Crystal & Space group & System & Functional & Remark & Result \\
\hline
LiBaN & P6$_3$/mmc & - & r²SCAN & - & modulus of rigidity (G) 19 GPa; elastic modulus 52 GPa \\
film of Fm-3m AgBr (100) on P6$_3$/mmc CuScO$_2$ (11-20) & - & - & r²SCAN+rVV10 with HSE06 band edges & - & valence band step from CuScO$_2$ to AgBr -0.193 eV; conduction band step from CuScO$_2$ to AgBr -1.90 eV \\
InAs (100)/Ti interface & - & - & r²SCAN with HSE06 band edges & this method failed a lab check: a barrier's change between two contacts on one III–V crystal; this method failed a lab check: a barrier's change between two nitrides or other such compounds on Si or Ge & Schottky barrier height for electrons -0.424 eV; Schottky barrier height for holes 0.674 eV \\
film of Pnma CaTiO$_3$ (100) on Pnma GdAlO$_3$ (100), fit 2 & - & - & r²SCAN+rVV10 with HSE06 band edges & 4f levels left out & valence band step from GdAlO$_3$ to CaTiO$_3$ -0.195 eV; conduction band step from GdAlO$_3$ to CaTiO$_3$ -3.10 eV \\
Pnma CaTiO$_3$ (100) deposited on F-43m BeSe (110) & - & - & r²SCAN+rVV10 & - & work of separation 1.34 J m-2; shortest nearest-neighbor distance across the interface 1.59 Å; interface dipole -2.11 eV \\
film of P4/nmm LaOBr (001) on P2$_1$/m TiS$_3$ (001) & - & - & r²SCAN+rVV10 with HSE06 band edges & - & valence band step from TiS$_3$ to LaOBr -1.80 eV; conduction band step from TiS$_3$ to LaOBr 2.14 eV \\
film of I-42d SiO$_2$ (110) on P4$_1$2$_1$2 TeO$_2$ (110), fit 3 & - & - & r²SCAN+rVV10 with HSE06 band edges & - & valence band step from TeO$_2$ to SiO$_2$ -2.57 eV; conduction band step from TeO$_2$ to SiO$_2$ 1.13 eV \\
TlCuTiTe$_3$ & Cmcm & - & r²SCAN & the magnetic order is undecided & magnetic moment 0.00 Bohr magnetons per atom \\
film of P6$_3$mc BeO (10-10) on R-3m Cs$_2$O (0001), fit 2 & - & - & r²SCAN+rVV10 with HSE06 band edges & - & valence band step from Cs$_2$O to BeO -5.78 eV; conduction band step from Cs$_2$O to BeO 1.55 eV \\
Pnma Sr2Ge(100) on P63mc ZnO(10-10) & - & - & r²SCAN+rVV10 with HSE06 band edges & - & valence band step from ZnO to Sr$_2$Ge 2.58 eV; conduction band step from ZnO to Sr$_2$Ge 0.840 eV \\
film of Fm-3m NaF (100) on P6$_3$mc CdSe (10-10), fit 2 & - & - & r²SCAN+rVV10 with HSE06 band edges & - & valence band step from CdSe to NaF -3.75 eV; conduction band step from CdSe to NaF 3.63 eV \\
Hf$_3$SiC$_2$ & P6$_3$/mmc & partner: Cu(111) & r²SCAN+rVV10 & - & work of adhesion to Cu(111) (r2SCAN+rVV10) 1.64 J m-2 \\
film of Pm-3m BaSnO$_3$ (110) on P6$_3$/mmc AgAlO$_2$ (10-10) & - & - & r²SCAN+rVV10 with HSE06 band edges & - & valence band step from AgAlO$_2$ to BaSnO$_3$ -1.85 eV; conduction band step from AgAlO$_2$ to BaSnO$_3$ -2.14 eV \\
film of Fm-3m NaCl (100) on Pm-3m LaAlO$_3$ (110), fit 3 & - & - & r²SCAN+rVV10 with HSE06 band edges & - & valence band step from LaAlO$_3$ to NaCl -0.674 eV; conduction band step from LaAlO$_3$ to NaCl 1.14 eV \\
junction between GaN and In$_x$Ga$_{1-x}$N (x = 0.375) on In$_{0.125}$Ga$_{0.875}$N(0001) & - & - & HSE06 with spin–orbit coupling & - & conduction band step from GaN to In$_{0.375}$Ga$_{0.625}$N -0.859 eV; computed band gap of GaN 3.04 eV; computed band gap of In$_{0.375}$Ga$_{0.625}$N 1.87 eV \\
R-3c TeO$_3$ (10-11) deposited on I4/mmm Ca$_4$Sb$_2$O (001) & - & - & r²SCAN+rVV10 & - & work of separation 3.01 J m-2; shortest nearest-neighbor distance across the interface 2.01 Å; interface dipole 3.85 eV \\